According to r²SCAN, Ca2HfO4 (Pbca) (temperature: 600 K) has a lattice thermal conductivity along the a axis of 3.0 W/mK, a b-axis lattice thermal conductivity of 2.8 W/mK and a c-axis lattice thermal conductivity of 2.6 W/mK.
At the HSE06 with spin–orbit coupling level, conduction-band electrons in BaSnGeO5 (C2/c) shows a Seebeck coefficient S at room temperature and doping concentration 1e+18 cm⁻³ of -357 μV K⁻¹, a Seebeck coefficient S at room temperature and doping concentration 1e+19 cm⁻³ of -172 μV K⁻¹ and a Seebeck coefficient S at room temperature and doping concentration 1e+20 cm⁻³ of -49 μV K⁻¹.